Simulation summary

LiO (P42/mnm) by DFT-PBEsol -> softest optical mode frequency at q = 0 (negative if unstable) 115.6 1/cm
Cr2Ir (Cmcm), under +3.38% shear between [100] and [010] by DFT-PBEsol -> softest optical mode frequency at q = 0 (negative if unstable) 102.0 1/cm
SnSi5 (I-4m2), uniaxial [110] strain of +1.2% by DFT-PBEsol -> softest optical mode frequency at q = 0 (negative if unstable) 80.01 1/cm, mean phonon thermal conductivity κ_ph at a temperature of 300 K 37.52 W m⁻¹ K⁻¹, lattice thermal conductivity perpendicular to the c axis at room temperature 44.06 W m⁻¹ K⁻¹, isotopically pure lattice thermal conductivity κ_pure at room temperature, averaged over x, y and z 40.54 W m⁻¹ K⁻¹
Na2GeN2 (I4/mmm) by DFT-PBEsol -> softest optical mode frequency at q = 0 (negative if unstable) 96.69 1/cm
AgCu5 (P4/mmm), external pressure of 10 GPa by HISS -> softest optical mode frequency at q = 0 (negative if unstable) 84.90 1/cm
CsCl2 (I4/mmm) by DFT-PBEsol -> softest optical mode frequency at q = 0 (negative if unstable) 20.14 1/cm, ⟨ε_∞⟩ 3.211, directionally averaged long-wavelength refractive index 1.792, optical birefringence (extraordinary minus ordinary) 0.674
InGaAl3P5 (Imm2) by r2SCAN+D3(BJ)-ATM -> softest optical mode frequency at q = 0 (negative if unstable) 68.07 1/cm, ⟨ε_∞⟩ 8.106, directionally averaged long-wavelength refractive index 2.847
SrPtP (P-6m2) by HISS -> softest optical mode frequency at q = 0 (negative if unstable) 109.3 1/cm
Cd2ZnO3 (Cc) by DFT-PBEsol -> softest optical mode frequency at q = 0 (negative if unstable) 51.11 1/cm
Hf2NbC3 (P-3m1) by DFT-HSE06 -> softest optical mode frequency at q = 0 (negative if unstable) 120.2 1/cm
Hf3VSi4 (Pmmm) by DFT-PBEsol -> softest optical mode frequency at q = 0 (negative if unstable) -69.21 1/cm
Ga7PAs6 (I-4m2) by MACE-MPA-0 (machine-learned potential) -> softest optical mode frequency at q = 0 (negative if unstable) 47.10 1/cm
YClBr2 (C2/m), +0.75% biaxial strain in the (001) plane by DFT (LDA) -> softest optical mode frequency at q = 0 (negative if unstable) 37.93 1/cm
Li2H4O2BrI (Pmm2), uniaxial [001] strain of +1% by r2SCAN+D3(BJ) -> softest optical mode frequency at q = 0 (negative if unstable) 47.96 1/cm, ⟨ε_∞⟩ 3.022, directionally averaged long-wavelength refractive index 1.738
In4GaAs2P3 (R3m) by DFT-PBEsol -> softest optical mode frequency at q = 0 (negative if unstable) 34.05 1/cm, lattice thermal conductivity perpendicular to the c axis at room temperature 17.39 W m⁻¹ K⁻¹
AgTlSe2 (R-3m), biaxial ε_∥ = -1.2%, (11-20) plane by DFT-r2SCAN -> softest optical mode frequency at q = 0 (negative if unstable) 42.19 1/cm
Pb2Ge3SeTe4 (Imm2) by DFT-PBEsol -> softest optical mode frequency at q = 0 (negative if unstable) -68.87 1/cm
Ta3NbW2C3 (P3m1) by DFT-PBEsol -> softest optical mode frequency at q = 0 (negative if unstable) 61.42 1/cm, basal-plane resistivity due to electron-phonon scattering at room temperature 19.37 uOhm cm, c-axis electron-phonon resistivity at room temperature 21.32 uOhm cm, λ_e-ph 0.355, electron mean free path λ (300 K) 7.585 nm
AgInGeSe4 (I-4), uniaxial [001] strain of +1.5% by DFT-r2SCAN -> softest optical mode frequency at q = 0 (negative if unstable) 46.16 1/cm
GePb10C (P3m1) by DFT-PBEsol -> softest optical mode frequency at q = 0 (negative if unstable) 10.55 1/cm
Al2TeS4 (C2/m), in the Ga2TeS4 lattice by PET-MAD-S 1.6+D3(BJ) (machine-learned potential) -> softest optical mode frequency at q = 0 (negative if unstable) 47.01 1/cm
SrYPt2Zn2 (P-3m1) by BEEF-vdW -> softest optical mode frequency at q = 0 (negative if unstable) 57.41 1/cm
D022 NbAl3 (I4/mmm), uniaxial [100] strain of -1.5% by DFT-r2SCAN -> softest optical mode frequency at q = 0 (negative if unstable) 176.1 1/cm
Ca4La4IrRu (I4/mmm), biaxial ε_∥ = -1%, (001) plane by PET-OMat-S (machine-learned potential) -> softest optical mode frequency at q = 0 (negative if unstable) -35.85 1/cm